Formula & Space group & Case & Method & Remark & Result \\
\hline
yttrium-doped Al$_{0.75}$Sc$_{0.25}$N, hexagonal BN-like polymorph with planarity enforced, 16.7% cation-site doping & - & clamped to the wurtzite phase's (0001) plane at 0% biaxial strain, one quasi-random Al28Sc12Y8N48 cell & r2SCAN & not checked against measurements & a-axis length 3.354 Å; lattice constant c 4.685 Å \\
unmodified ruthenium (0001) & - & ordered monolayer of the carboxylic acid C5H10O2 (R-COOH → RCOO* + ½ H2, R = butyl) & optB88-vdW on rev-vdW-DF2 geometries & this kind of calculation missed its lab check & packing density with the lowest energy per molecule among 3.97, 4.54 and 5.29 4.54 molecules/nm² \\
freestanding (100)-oriented HfO$_2$ thin film 6 cation layers thick, cut from the ferroelectric orthorhombic Pca2_1 phase & - & polar axis c, 1×2 cell, bare & r2SCAN+rVV10 & not checked against measurements & average net cation charge from Bader analysis in cation layer 1 from the surface, mean of both surfaces 2.58 e; average net cation charge from Bader analysis in cation layer 2 from the surface, mean of both surfaces 2.65 e; average net cation charge from Bader analysis in cation layer 3 from the surface, mean of both surfaces 2.66 e \\
gaseous RuCp(dmpd) & - & name: (cyclopentadienyl)(2,4-dimethylpentadienyl)ruthenium & ωB97M-V without VV10//ωB97X-D3(BJ) & not checked against measurements & rotationally averaged electronic polarisability in the static limit 24.3 Å³ \\
AlMe2Cl adsorbed on bare monoclinic ZrO2(001) & - & coverage 0.93 per nm², intact & ωB97M-V//r2SCAN+rVV10 & not checked against measurements; the surface is metastable, as it has a lower form; at best metastable, as a reacted form is lower in r2SCAN+rVV10; a bond of the surface opens & ΔE$_{ads}$ relative to ½ [Al(CH3)2Cl]2(g) -2.63 eV \\
a 4-atom Ag cluster on monolayer WSe2 & - & lowest form found, unreacted with the surface & PBEsol & the same calculation in r2SCAN+rVV10 missed its lab check & energy per atom to break the cluster up completely into isolated adatoms on the surface 0.95 eV; E$_{detach}$ (one atom to an isolated adatom) 1.46 eV; per-atom energy with the bulk metal as zero 1.45 eV; average binding energy per atom of the supported cluster, free-atom reference (positive = bound) 1.64 eV; energy cost of dividing into two surface-bound clusters with 2 and 2 atoms 1.36 eV \\
gaseous Bi(OH)3⁺ & - & doublet, cation of: trihydroxobismuth & ωB97X-D3(BJ) & - & ZPVE 1.064 eV; lowest harmonic vibrational frequency 153 cm^-1; highest harmonic vibrational frequency 3833 cm^-1 \\
monolayer WS2 & - & etch step Cl2(g) → Cl (held as an anion, near the surface but with no covalent bond to it) + Cl (on 1 S) (Cl2 breaking its Cl-Cl bond), 1.39 nm² cell & rev-vdW-DF2//r2SCAN+rVV10 & not checked against measurements & activation energy from the adsorbed state 1.35 eV; E$_{TS}$ relative to the separated reactants 1.09 eV; activation energy of the reverse reaction 0.03 eV; max_(i<j) (E$_j$ − E$_i$) along the reaction path 1.35 eV \\
3C-SiC & F$\bar{4}$3m, cubic & Sr atom occupying a C lattice site (Sr$_{C}$), charge +4 & r2SCAN + T-matrix & not checked against measurements; the defect's scattering is probably a little low; a weak resonance can come from the cell's size; rough, as an atom is too loosely held to be harmonic & frequency of resonant phonon scattering 1.4 THz \\
In-doped wurtzite AlN with In on 16.7% of cation sites & - & (0001) film at +3% biaxial strain, one quasi-random Al40In8N48 cell, lowest unconstrained path found for polarization reversal in 48 formula units & LDA & not checked against measurements & energy barrier for polarization reversal 80.4 meV per formula unit \\
clean Si(001)-2×1 & - & reaction SiCl2(g) → SiCl2* (addition to dangling bonds; the Si atom bridges the two sites) at neighbouring atoms of two dimers in one row (bare Si and bare Si), 2.36 nm² cell & r2SCAN+rVV10 & not checked against measurements; a state with two lone dangling bonds may have a lower, spin-polarized form & ΔE$_{rxn}$ from the separated reactants to the product -2.80 eV \\
loss of one Cl atom from adsorbed AlCl2I to the Al/Sc-terminated Al3Sc(111) surface, leaving AlClI* and Cl* & - & - & harmonic transition-state theory on optB88-vdW//rev-vdW-DF2 & the same calculation in rev-vdW-DF2 missed its lab check on barriers & base-10 logarithm of the forward reaction rate constant in s⁻¹ at 200 °C 9.4; base-10 logarithm of the forward reaction rate constant in s⁻¹ at 300 °C 10.0; base-10 logarithm of the forward reaction rate constant in s⁻¹ at 400 °C 10.4; log10 of the reverse rate constant in s⁻¹ at 300 °C, per site at unit coverages 10.0; log10 of the reactive uptake coefficient per gas-surface collision at T = 300 °C 0.0 \\